compound	space group	case	method	remark	result
La3AlO6	No. 36	-	r²SCAN	-	average sound velocity v_m 3.26 km/s; maximum speed of sound in any direction 6.37 km/s; minimum acoustic velocity v_min over all propagation directions 2.46 km/s; polycrystalline acoustic impedance 33.1 MRayl; amorphous limit of the lattice thermal conductivity at 300 K from the Cahill model 0.91 W/m·K
AgCd3Cl8	No. 12	-	HSE	-	calculated band gap 1.0 eV
Nb3Mo3Al2	No. 155	-	PBEsol with the coupling to phonons	-	electronic specific heat coefficient γ 32.96 mJ/(mol K²)
CdBeTe2	No. 115	-	r²SCAN+rVV10 with independent particles and HSE06's gap	-	spread of the absorption onset energy E_onset between polarisations 0.53 eV; electronic contribution to the relative permittivity at the independent-particle level 7.15; photovoltaic efficiency limit for an absorber thickness of 500 nm 10.1 %; α at λ = 589 nm 0.00 per μm
ScVO3	No. 62	-	r²SCAN+U	-	ρ_calc 4.62 g/cm³; energy above the convex hull of competing phases 35 meV per atom
HgCd2 (110)	No. 139	-	r²SCAN	-	WF 3.9 eV
Cu2CdGeTe4	No. 121	-	r²SCAN	-	atomic volume 29 Å^3/atom
MgZn2N2 (110)	No. 73	-	r²SCAN	-	surface formation energy 1.2 J m⁻²
MgZr8	I4/mmm	-	isotropic Eliashberg theory in r²SCAN	-	superconducting transition temperature from isotropic Eliashberg theory 5.6 K
CeGa2 (10-11)	No. 191	-	r²SCAN	-	surface formation energy 1.0 J m⁻²
In2Sn3S7	No. 11	-	r²SCAN+rVV10	-	ρ_calc 4.96 g/cm³; energy above the convex hull of competing phases 31 meV per atom; cohesive energy per atom 3.70 eV atom⁻¹
SrMn4O8	No. 12	-	HSE	-	calculated min. direct gap 2.86 eV; calculated SOC-corrected band gap 2.59 eV
RbCuHfTe3 (001)	No. 11	-	r²SCAN	-	surface formation energy 0.2 J m⁻²
Sr2La2O5	No. 15	temperature: 300	r²SCAN	-	κ_L along the highest-κ direction at 300 K (r2SCAN, BTE) 4.74 W/m·K; lattice contribution to the thermal conductivity at 300 K (directional average, single isotope per element, r2SCAN + BTE) 3.04 W/m·K; Γ_4ph/Γ_total of heat-carrying phonons at 300 K (r2SCAN, BTE) 10.4 %; mean free path above which phonons carry half of the heat at 300 K (Boltzmann transport, r²SCAN) 8.8 nm; r2SCAN phonon thermal conductivity in the a direction at 300 K from Boltzmann transport theory 4.74 W/m·K; lattice thermal cond. κ_latt ∥ b (T = 300 K, r2SCAN, Boltzmann eq.) 2.52 W/m·K
PbLa2Te4	No. 122	-	r²SCAN+rVV10	-	atomic volume 33 Å^3/atom
SrTi2Nb2O6	P4/mmm	(101) surface	r²SCAN	-	WF 3.2 eV
Hf4C3O	No. 65	-	r²SCAN	-	atomic volume 12 Å^3/atom
HgZn3Se4	No. 31	-	derived from AMSET without the carriers' screening of phonons (r²SCAN's bands fitted to HSE06's, with spin-orbit coupling), and from the phonons' Boltzmann equation (r²SCAN+rVV10)	-	figure of merit zT at 600 K and optimal hole doping, with κ_l scaled from its 300 K value 0.262
Tl2Cu2SnTe4	No. 42	-	HSE	-	calculated band gap 0.9 eV
Be5Te3Se2	C2	-	r²SCAN	-	atomic volume 20 Å^3/atom
HfZr4N	C2/c	(21-1) surface	r²SCAN	-	WF 3.3 eV
BaAu5 (21-32)	No. 191	-	r²SCAN+rVV10	-	WF 3.9 eV
Gd4Si3	No. 220	-	r²SCAN	the magnetic order is undecided	largest atomic magnetic moment 7.10 μ_B; magnetic polarization J 0.00 T; magnitude of the spin polarization at the Fermi level 0.00 %; min(E_non-FM) − E_FM -15 meV per magnetic atom
La3AlTe6	No. 36	-	perturbation theory (r²SCAN)	-	ε_∞ used in AMSET 8.0